Computed values

transition-state theory on optB88-vdW//r2SCAN+rVV10 (no better than guessing on published processes) run on bare TiN(100) versus amorphous Al2O3 with 7.2 OH per nm², initial uptake of MoOCl4 after the inhibitor butanal (100 Pa; a layer with a one-molecule gap in each cell wherever it stays), precursor at 10 Pa (remark: r2SCAN+rVV10 missed its lab check on sticking probabilities; first steps on ideal surfaces, not a film's selectivity; one patch of a glass that a learned potential made; the slab has a lower form; this approach missed its lab check on selectivity; uptake on Al2O3 is rough; uptake on TiN(100) is rough) finished: log10 of the uptake rate ratio, TiN(100) versus Al₂O₃, 250 °C = 0.0, log10 of the uptake rate ratio, TiN(100) versus Al₂O₃, 400 °C = 0.0